MS-B86bl run on Hf10Ga6C (P-31m), Ga_i^0 center, 34-atom cell finished: average DOS within approximately ±0.4 eV of the Fermi level = 0.688 states/eV per atom
rev-vdW-DF2 run on Ag3Cl4F2 (Imm2) finished: average DOS within approximately ±0.4 eV of the Fermi level = 0.651 states/eV per atom
PBEsol run on Au7Al3 (P63mc), Al_Au^0 center (12-fold site), 40-atom cell finished: average DOS within approximately ±0.4 eV of the Fermi level = 0.288 states/eV per atom
r2SCAN+SOC run on La2PdAu3Ge4 (P-4m2) finished: average DOS within approximately ±0.4 eV of the Fermi level = 0.412 states/eV per atom
BEEF-vdW run on Co4PtNi (Pmm2), neutral Co-on-Ni antisite, 36-atom cell finished: average DOS within approximately ±0.4 eV of the Fermi level = 1.077 states/eV per atom, spin polarization near EF = -64.60 %, net spin magnetisation per cell = 47.51 Bohr magnetons, largest local spin magnetic moment μ_spin = 1.738 Bohr magnetons
HSE06 run on Zr3Ta3Al2C4 (P3m1), V_Zr^0 center (site 3 of 3), 36-atom cell finished: average DOS within approximately ±0.4 eV of the Fermi level = 0.263 states/eV per atom
HSE06 run on Au2Ag5Al (Pbam) finished: average DOS within approximately ±0.4 eV of the Fermi level = 0.245 states/eV per atom
r2SCAN+SOC run on Ca3Pd8Au (R3m), Cu substituting for Au, 1 in 4 finished: average DOS within approximately ±0.4 eV of the Fermi level = 0.517 states/eV per atom
r2SCAN+SOC run on La5Ag2In (I4/mcm), neutral La interstitial, 32-atom cell finished: average DOS within approximately ±0.4 eV of the Fermi level = 1.119 states/eV per atom
PBEsol run on Ti4C2PSe (P-6m2), V_Ti^0 center (site 1 of 2), 32-atom cell finished: average DOS within approximately ±0.4 eV of the Fermi level = 0.445 states/eV per atom
r2SCAN+SOC run on Sr2PtNi3Ge4 (P-4m2) finished: average DOS within approximately ±0.4 eV of the Fermi level = 0.551 states/eV per atom
vdW-DF2 run on Ti5Al2CN2 (R-3m), Pb_Ti center (next to 6 N), 1 in 20 finished: average DOS within approximately ±0.4 eV of the Fermi level = 0.477 states/eV per atom
r²SCAN run on LaPdIn4 (P21/m) finished: average DOS within approximately ±0.4 eV of the Fermi level = 0.348 states/eV per atom
r²SCAN run on ordered PtSe1.4Te0.6 (Cm) finished: average DOS within approximately ±0.4 eV of the Fermi level = 0.293 states/eV per atom
HSE06 run on Pd2Sn (P-62m), V_Pd^0 center (13-fold site), 27-atom cell finished: average DOS within approximately ±0.4 eV of the Fermi level = 0.243 states/eV per atom
r²SCAN run on Nb4AlC3 MAX phase, Fe_Al center, 16.7% Fe finished: average DOS within approximately ±0.4 eV of the Fermi level = 0.281 states/eV per atom, spin polarization near EF = -11.67 %, net spin magnetisation per cell = 3.21 Bohr magnetons, largest local spin magnetic moment μ_spin = 3.180 Bohr magnetons
LDA run on ZrTiAs2Te2 (Imm2) finished: average DOS within approximately ±0.4 eV of the Fermi level = 0.242 states/eV per atom
GFN1-xTB (tight binding) run on ordered Ge1.5Si2.5C3 (P1), N_C center (site 6 of 6), 1 in 12 finished: average DOS within approximately ±0.4 eV of the Fermi level = 0.055 states/eV per atom
HSE06 run on NiAs-type AlP (P63/mmc), neutral P interstitial, 48-atom cell finished: average DOS within approximately ±0.4 eV of the Fermi level = 0.102 states/eV per atom
LAK run on Ag2Zn7 (P-31m) finished: average DOS within approximately ±0.4 eV of the Fermi level = 0.260 states/eV per atom
HSE06 run on SrSc2In3 (P4/mmm), Pb_In center (14-fold site), 1 in 12 finished: average DOS within approximately ±0.4 eV of the Fermi level = 0.534 states/eV per atom
HSE06 run on Ti6Ir7Al16 (Fm-3m), Hg substituting for Al (13-fold site), 1 in 16 finished: average DOS within approximately ±0.4 eV of the Fermi level = 0.433 states/eV per atom
r2SCAN+rVV10 run on TiNi9Zn2 (P4/mmm) finished: average DOS within approximately ±0.4 eV of the Fermi level = 0.715 states/eV per atom, spin polarization near EF = -54.40 %, largest local spin magnetic moment μ_spin = 0.516 Bohr magnetons
r²SCAN run on FeAg4Pd2Cu2 (Cm) finished: average DOS within approximately ±0.4 eV of the Fermi level = 0.454 states/eV per atom, spin polarization near EF = -43.51 %, largest local spin magnetic moment μ_spin = 3.284 Bohr magnetons